Computed values

PBEsol+D3 run on Cs3AuGe4 (No. 59), ε_biax = -1.2% in the (001) plane finished: calculated minimum direct energy gap = 1.000 eV
r²SCAN run on Hf2Pt2GaBi (No. 31) finished: configurational energy (I-42d ordering taken as zero) = 3.167 meV/atom
r²SCAN run on PbMn2F6 (P-31m), spins alternating (0001) planes finished: crystal density = 5.149 g/cm^3, nearest-neighbor distance averaged over all atoms = 2.154 Å
GGA-PBEsol run on CoFe (C2/m), +1.5% biaxial strain in the (001) plane finished: DOS near EF (about ±0.2 eV) = 1.804 states/eV per atom, mean magnitude of the group velocity on the Fermi surface = 2.242 10⁵ m/s, degree of spin polarisation around EF = 26.07 %, largest local magnetic moment (spin contribution) = 0.552 μ_B, strain energy per atom = 6.259 meV/atom, mean in-plane normal stress in the tension-positive convention = 6.661 GPa [measured: unstrained CoFe (Pm-3m): ordered moment 2.9 μB (for Fe)]
SG4 run on NaMg2AlSe4 (No. 121) finished: total (electronic + ionic) dielectric constant = 7.6
MACE-MPA-0 (machine-learned potential) run on TiIn2AlO6 (No. 146) finished: volume = 11.2 A^3/atom
r²SCAN run on BaTiTe3 (No. 156) finished: mh* (harmonic average over directions) = 0.812 m_0
r²SCAN run on Cd4Pd2GaAl (No. 187), ε_biax = +1.2% in the (0001) plane finished: lattice strain perpendicular to the (0001) planes = -0.921 %
r²SCAN run on Pb2Cd2SnSe5 (No. 2), at 3 gigapascals finished: longest Sn–X distance (X = first-shell neighbor) = 3.029 Å, volume change = -4.644 %
GGA-PBEsol run on CmPt2 (Fd-3m), +0.5% uniaxial strain along [111] finished: DOS near EF (about ±0.2 eV) = 0.503 states/eV per atom, largest local magnetic moment (spin contribution) = 6.692 μ_B, strain energy per atom = 0.372 meV/atom, uniaxial stress (+ tensile, − compressive) = 1.244 GPa
GGA-PBEsol run on Ti2Co2Cu2PbAl (No. 115), in the Ti2Co2Cu2GaAl lattice finished: DOS near EF (about ±0.2 eV) = 0.579 states/eV per atom
GGA-PBEsol run on CoPdSi2 (No. 4) finished: min. optical phonon freq. at Γ (imag. as negative) = 103.5 1/cm